First-principles data

Q: What does HSE06 give for CsRb2Ir3Se6 (Cm, No. 8) (at the lattice parameters of CsRb2Ir3S6)?
A: The average nearest-neighbor distance is 2.629 Å and the avg. NN distance at the Se site (3 neighbors) is 2.461 Å.

Q: What does PBEsol give for SrRuO4F (C2/m, No. 12) (at the lattice parameters of CaRuO4F)?
A: The average nearest-neighbor distance is 1.871 Å and the avg. NN distance at the Sr site (6 neighbors) is 2.415 Å.